First-principles data

According to rSCAN, a (11-20)-oriented AlGaNP surface in P3m1 (10.6 Å thick film) (remark: doubtful: it includes the strain energy of another functional's geometry) has a surface energy γ of 0.3 J/m^2. According to PET-MAD-S 1.6 (machine-learned potential), a (0001)-oriented ω-zirconium surface in P6/mmm (11.4 Å thick film) has a surface energy γ of 2.3 J/m^2. In the lab, Zr (α (hcp), P63/mmc) shows a mean surface energy of 1.9 J/m². According to PET-OMat-S (machine-learned potential), a (10-11)-oriented In<sub>2</sub>Na surface in P6/mmm (8.3 Å thick film) has a surface energy γ of 0.3 J/m^2. According to CHGNet 0.3.0 (machine-learned potential), the (0001) face of cesium (Cs) in P6<sub>3</sub>/mmc (4.4 Å thick film) has a surface energy γ of 0.0 J/m^2. According to SevenNet-0 (machine-learned potential), the (010) face of lutetium tantalate (LuTaO<sub>4</sub>) in Pc (15.3 Å thick film) has a surface energy γ of 1.0 J/m^2. According to SevenNet-l3i5 (machine-learned potential), the (010) surface of Cd3SeTe2 in Imm2 (20.2 Å film) has a surface energy γ of 0.2 J/m^2. At the GGA-PBE level, the (110) face of monteponite (cadmium(II) oxide) (6.8 Å thick film) shows a surface energy γ of 1.1 J/m^2. In experiments on CdO (Fm-3m), the mean surface energy is 0.5 J/m² (rough surface enthalpy from heat of dissolution of powder, heat of solution calorimetry). According to SevenNet-l3i5 (machine-learned potential), a (001)-oriented wolframite nickel(II) tungstate surface (7.4 Å thick film) has a surface energy γ of 1.2 J/m^2. According to PET-MAD-S 1.6 (machine-learned potential), a (110)-oriented NaCl-type scandium bismuthide surface (14.7 Å thick film) has a surface energy γ of 1.0 J/m^2. At the r2SCAN+SOC level, a (11-20)-oriented AlSrGe surface in P-6m2 (12.9 Å thick film) shows a surface energy γ of 0.8 J/m^2. At the SevenNet-l3i5 (machine-learned potential) level, a (110)-oriented Ni<sub>3</sub>Pd<sub>2</sub> surface in I4/mmm (7.6 Å thick film) shows a surface energy γ of 1.7 J/m^2. According to GGA-PBEsol, a (11-20)-oriented WSiC<sub>2</sub> surface in P6<sub>3</sub>mc (7.8 Å thick film) (remark: doubtful: it includes the strain energy of another functional's geometry) has a surface energy γ of 2.2 J/m^2. According to PBE+D3, the (110) surface of NaLaO2 in I41/amd (8.5 Å film) (remark: doubtful: it includes the strain energy of another functional's geometry) has a surface energy γ of 1.5 J/m^2. At the optB88-vdW level, a (110)-oriented ordered Ba<sub>0.5</sub>Sr<sub>0.5</sub>O surface in P4/mmm (10.9 Å thick film) (remark: doubtful: it includes the strain energy of another functional's geometry) shows a surface energy γ of 0.6 J/m^2. At the PW91 level, the (010) surface of CaAg in Cmcm (5.7 Å film) (remark: doubtful: it includes the strain energy of another functional's geometry) shows a surface energy γ of 0.5 J/m^2. According to DFT-LDA, the (100) surface of Cd3STe2 in I-4m2 (4.5 Å film) (remark: doubtful: it includes the strain energy of another functional's geometry) has a surface energy γ of 0.4 J/m^2. At the GGA-PBE level, a (001)-oriented AlMn<sub>2</sub>Sb surface in P2<sub>1</sub> (9.9 Å thick film) shows a surface energy γ of 1.0 J/m^2. At the GGA-PBEsol level, the (111) face of platinum(IV) sulfide (PtS<sub>2</sub>) in Pa-3 (10.1 Å thick film) shows a surface energy γ of 0.5 J/m^2. At the MACE-MPA-0 (machine-learned potential) level, a (010)-oriented TiCu<sub>2</sub>MgO<sub>4</sub> surface in C2/m (7.6 Å thick film) shows a surface energy γ of 0.9 J/m^2. According to GGA-PBEsol, a (0001)-oriented β-silicon nitride surface (5.8 Å thick film) has a surface energy γ of 2.8 J/m^2. Experimentally, Si3N4 (phase not stated) has a mean surface energy of 1.8 J/m² (clean powder surface). At the GGA-PBE level, a (110)-oriented rocksalt tin(II) selenide surface (10.5 Å thick film) (remark: doubtful: it includes the strain energy of another functional's geometry) shows a surface energy γ of 0.4 J/m^2. At the PBE+D3(BJ) level, a (010)-oriented ordered In<sub>0.6</sub>Ga<sub>0.4</sub>As surface in Cm (4.2 Å thick film) (remark: doubtful: it includes the strain energy of another functional's geometry) shows a surface energy γ of 0.6 J/m^2. According to GGA-PBE, a (11-20)-oriented Sn<sub>4</sub>C<sub>3</sub>Ge surface in P3m1 (5.6 Å thick film) has a surface energy γ of 0.5 J/m^2. At the revPBE+D3(BJ) level, a (001)-oriented CrB-type calcium monosilicide surface in Cmcm (7.7 Å thick film) (remark: doubtful: it includes the strain energy of another functional's geometry) shows a surface energy γ of 1.2 J/m^2.